{"formula": "LiLuTe₂", "sg": "R3̄m", "xc": "HSE06", "a-axis length [Å]": 4.272, "cell parameter along the c axis [Å]": 21.05, "crystal density [g/cm^3]": 6.545, "average nearest-neighbor distance [Å]": 3.025, "shortest nearest-neighbor distance [Å]": 3.023}
{"formula": "La6P5S", "sg": "C2/m", "xc": "r2SCAN", "a-axis length [Å]": 7.399, "cell length b [Å]": 12.81, "cell parameter along the c axis [Å]": 7.399}
{"formula": "gamma titanium aluminide", "case": "Ru_Ti, Ru doping level: 12.5%", "xc": "r2SCAN", "a-axis length [Å]": 2.793, "cell parameter along the c axis [Å]": 4.020, "average distance from the dopant site to its 12 nearest neighbors [Å]": 2.792, "ΔV/V (per-atom volumes) [%]": -2.310}
{"formula": "GaAl4P2As3", "sg": "Imm2", "xc": "r2SCAN", "a-axis length [Å]": 3.955, "cell length b [Å]": 3.955, "cell parameter along the c axis [Å]": 27.93}